Computed values

r2SCAN predicts that an O atom (bonded to 1 In, 2 Ga and 1 Zn; 3.86 Å from the defect) at interstitial H (charge -1; as a hydroxyl; nearest metals Ga at 2.4 Å, In at 2.5 Å, In at 2.6 Å, In at 2.8 Å and Ga at 3.0 Å) in low-density amorphous InGaZnO4 (4.75 g/cm³) (remark: such values missed their lab check; a learned potential made the glass; it may ionize in a larger cell; metals trap two of the electrons, and in HSE06 such forms are almost never as stable as charge +1; the sign means little, as η is near 1) has a quadrupole coupling C_Q of ¹⁷O of -3.42 MHz and a field-gradient asymmetry η of 0.93.